DFT results

At the HSE06 on r²SCAN geometries level, an O atom (bonded to 2 Ga and 1 Zn; 2.96 Å from the defect) at interstitial H (charge -1; as H on metal; nearest metals Zn at 1.6 Å, In at 1.8 Å, In at 3.4 Å, In at 3.4 Å and Zn at 3.4 Å) in InGaZnO4 (amorphous, quench rate = 3 K/ps) (remark: such values missed their lab check; a learned potential made the glass; usually not the lowest form at this charge; includes a lasting rearrangement of the glass) shows a C_Q (e²qQ/h) of ¹⁷O of -3.65 MHz.